First-principles data

We ran PBE+D3 on B2 InTe (remark: doubtful) and found that its N(E) within ~0.2 eV of E_F is 0.584 states/eV per atom and its ⟨v_F⟩ is 7.789 10⁵ m/s.
When TiMoAlC (P-3m1) is calculated with DFT (r2SCAN), the N(E) within ~0.2 eV of E_F is 0.293 states/eV per atom.
When ZrWSi (P3m1, #156) is calculated with DFT (LDA), the N(E) within ~0.2 eV of E_F is 0.561 states/eV per atom and the ⟨v_F⟩ is 3.910 10⁵ m/s.
We ran DFT (r2SCAN) on NiAl₇ (C2/m, #12) (-1.5% isotropic strain within the (001) plane) (remark: doubtful: the k-mesh, or the interpolation on it, may be too coarse) and found that its N(E) within ~0.2 eV of E_F is 0.374 states/eV per atom.
We ran WC on LiPtAuGa (F-43m, #216) and found that its N(E) within ~0.2 eV of E_F is 0.329 states/eV per atom and its ⟨v_F⟩ is 10.03 10⁵ m/s.
When TiAlAs (Fdd2) (+3.6% biaxial strain in the (001) plane, other dimensions held) is calculated with DFT (PBEsol), the N(E) within ~0.2 eV of E_F is 0.386 states/eV per atom.
When TaNbIr2 (P4/mmm) is calculated with DFT (r2SCAN), the N(E) within ~0.2 eV of E_F is 0.735 states/eV per atom.
We ran PBE+D3(BJ) on CdSnP₂ (R3m, #160) (-2.4% [1-100] uniaxial strain) and found that its N(E) within ~0.2 eV of E_F is 0.124 states/eV per atom.
We ran DFT (PBEsol) on Ta₄MoC₅ (R-3m, #166) (+1.5% isotropic strain within the (10-10) plane) and found that its N(E) within ~0.2 eV of E_F is 0.366 states/eV per atom, its E_strain is 9.577 meV per atom and its average in-plane normal stress (+ tensile, − compressive) is 9.574 GPa.
When RuCuAl₄ (P4/mmm, #123) ((110) in-plane biaxial strain of +1.5%, no out-of-plane cell relaxation) is calculated with DFT (PBE), the N(E) within ~0.2 eV of E_F is 0.358 states/eV per atom, the E_strain is 6.027 meV per atom and the average in-plane normal stress (+ tensile, − compressive) is 3.611 GPa.
We ran r2SCAN+D3(BJ) on ThPt₂Ge₂ (P4/nmm, #129) (+2% isotropic strain within the (001) plane) and found that its N(E) within ~0.2 eV of E_F is 0.370 states/eV per atom and its average in-plane normal stress (+ tensile, − compressive) is 3.334 GPa.
When cubic BaRuO₃ is calculated with DFT (PBEsol), the N(E) within ~0.2 eV of E_F is 0.703 states/eV per atom, the spin polarization near the Fermi level is 3.79 % and the highest spin moment of any atom is 0.782 μB.
We ran DFT (PBE) on Pt₄GeSi₃ (Pm, #6) (+0.5% isotropic strain within the (001) plane) and found that its N(E) within ~0.2 eV of E_F is 0.248 states/eV per atom, its E_strain is 0.566 meV per atom and its average in-plane normal stress (+ tensile, − compressive) is 1.180 GPa.
When Zr₂CSi (Pmmn, #59) (at p = 12 GPa) is calculated with DFT (PBEsol), the N(E) within ~0.2 eV of E_F is 0.273 states/eV per atom.
We ran revPBE on CoVS4 (Cmmm) and found that its N(E) within ~0.2 eV of E_F is 0.625 states/eV per atom.
When TiW₂ (I4/mmm, #139) is calculated with revPBE, the N(E) within ~0.2 eV of E_F is 0.998 states/eV per atom and the ⟨v_F⟩ is 4.127 10⁵ m/s.
When tetragonal perovskite SrRuO₃ (I4/mcm, #140) is calculated with WC, the N(E) within ~0.2 eV of E_F is 0.533 states/eV per atom, the spin polarization near the Fermi level is -19.39 % and the highest spin moment of any atom is 1.057 μB. When SrRuO3 (perovskite, Pnma) is measured, the ordered moment is 1.4 μB (for Ru, neutron diffraction).
When Ba2RuTaO6 (P4/mmm) is calculated with DFT (LDA), the N(E) within ~0.2 eV of E_F is 0.390 states/eV per atom, the spin polarization near the Fermi level is -7.50 % and the highest spin moment of any atom is 0.396 μB.
We ran DFT (PBE) on Pt₂GeSi (P2₁/m, #11) (under +1.12% shear between [010] and [001]) and found that its N(E) within ~0.2 eV of E_F is 0.265 states/eV per atom, its E_strain is 0.465 meV per atom and its τ is 0.814 GPa.
We ran DFT (PBEsol) on Nb₂CAs MAX phase (+1.5% isotropic strain within the (0001) plane) and found that its N(E) within ~0.2 eV of E_F is 0.332 states/eV per atom, its E_strain is 5.869 meV per atom and its average in-plane normal stress (+ tensile, − compressive) is 4.835 GPa.
We ran vdW-DF-cx on Nb₄BPTe₂ (P-3m1, #164) and found that its N(E) within ~0.2 eV of E_F is 0.573 states/eV per atom.
We ran optB86b-vdW on Ta₅C₂N₃ (R-3m, #166) (remark: doubtful) and found that its N(E) within ~0.2 eV of E_F is 0.359 states/eV per atom.
We ran DFT (r2SCAN) on MgZrH₆ (R-3m, #166) (remark: doubtful: the k-mesh, or the interpolation on it, may be too coarse) and found that its N(E) within ~0.2 eV of E_F is 0.029 states/eV per atom.
When rock salt AgF is calculated with DFT (PBEsol), the N(E) within ~0.2 eV of E_F is 0.642 states/eV per atom, the ⟨v_F⟩ is 1.846 10⁵ m/s, the elastic constant C11 is 89.11 GPa, the elastic constant C12 is 72.29 GPa and the elastic constant C44 is -6.64 GPa.